- HfCo$_{2}$Si$_{2}$ [P4/nmm, No. 129]: r2SCAN modulus of rigidity (G) 89 GPa, E 234 GPa
- Y$_{6}$Zr$_{3}$N$_{8}$F$_{2}$(001) [P-1, No. 2]: r2SCAN+rVV10 workfunction 2.54 eV
- NdPt$_{3}$Be$_{2}$ [Cmmm, No. 65]: r2SCAN ΔE$_{f}$ -0.85 eV/atom
- ordered AlSb$_{0.5}$As$_{0.5}$ [I-42d, No. 122]: HSEsol magnetic moment per atom 0.00 μB/atom
- AlB2 [P6/mmm]: r2SCAN+rVV10 magnetic moment per atom 0.00 μB/atom
- Nb$_{2}$Se [P4/nmm, No. 129]: vdW-DF-cx magnetic moment per atom 0.00 μB/atom
- ordered Sr$_{0.5}$Ca$_{0.5}$HfO$_{3}$ [Pmc2$_{1}$, No. 26]: r2SCAN r2SCAN high-frequency relative permittivity 4.09
- BaSiC$_{3}$ [R-3m, No. 166]: r2SCAN modulus of rigidity (G) 62 GPa, E 156 GPa
- La$_{3}$InO$_{6}$ [P2$_{1}$/c, No. 14]: r2SCAN (remark: without LO-TO splitting) highest Γ-point phonon frequency 584 1/cm
- CdIn2GeN4 [I-42m]: r2SCAN+rVV10 modulus of rigidity (G) 62 GPa, E 164 GPa
- AgCu2TaSe4 [P-42m]: r2SCAN volume per atom 24.9 Å³ per atom
- rock-salt CdSe: HSE06 ΔE$_{f}$ -0.60 eV/atom [measured: CdSe (P63mc): formation enthalpy -136.4 kJ/mol]